First-principles data

LaSn (space group I4₁/amd, No. 141) was studied in DFT (PBE), where its formation energy equals -0.79 eV atom⁻¹. Within HSE06 hybrid DFT, Ni2ZrS4 (space group I41/a) is found to have a calculated band-gap energy of 1.29 eV. EuCdBr₄ (space group P2/m, No. 10) was studied in r2SCAN+rVV10, where its density ρ equals 5.06 g/cc, its formation energy ΔE_cp relative to the most competing phases equals 59 meV per atom, its cohesive energy equals 3.24 eV atom⁻¹ and its N(E_F) equals 0.12 per eV per atom. Ca3Pd (space group Pnma) was studied in r2SCAN meta-GGA, where its formation energy equals -0.42 eV atom⁻¹.